Simulation summary

S3 Sc1 Zr1 [P-6c2]
functional: HSE
theoretical band gap: 0.0 eV

Al4 Co1 Cu1 Y2 [Amm2]
functional: r²SCAN
absorption of a small sphere in water (400 to 700 nm): 16 μm²/μm³
absorption of a small sphere in water (700 to 1350 nm): 4.9 μm²/μm³

K2 O6 Pu1 Tl3 [C2/m]
functional: r²SCAN+U
theoretical least direct gap: 1.47 eV
theoretical band gap with spin-orbit coupling: 1.28 eV

Al3 Ce1 Cu1 [I4mm]
functional: r²SCAN
nearest neighbours (Cu–Al): 2.39 Å
nearest neighbours (Ce–Al): 3.14 Å

Ca2 Ir1 Pt1 Zn1 [Imm2]
functional: r²SCAN
field gradient Vzz (Ca): -3.37 ×10²¹ V/m²
field gradient's asymmetry (Ca): 0.73
quadrupole coupling size (Ca): 3.32 MHz
highest NQR line (Ca): 0.672 MHz
field gradient Vzz (Zn): 10.0 ×10²¹ V/m²
field gradient's asymmetry (Zn): 0.59

Ca3 Pt2 Zn4 [C2/m]
functional: r²SCAN
elastic constant (C11): 74.9 GPa
elastic constant (C12): 48.6 GPa
elastic constant (C13): 28.1 GPa
elastic constant (C22): 95.4 GPa
elastic constant (C23): 59.7 GPa
elastic constant (C33): 65.7 GPa

delta-NiIn [Pm-3m]
functional: r²SCAN
electrons per atom (filled shells, Ni 3d): 9.0
band centre from the Fermi level (filled shells, Ni 3d): -1.75 eV
electrons per atom (filled shells, In 5s): 1.1
band centre from the Fermi level (filled shells, In 5s): -6.73 eV
electrons per atom (filled shells, In 5p): 2.4
band centre from the Fermi level (filled shells, In 5p): -4.19 eV

Ge1 Ir1 Si1 Y2 [C2/m]
functional: r²SCAN
net spin moment (with spin-orbit coupling): 0.50 μB per formula unit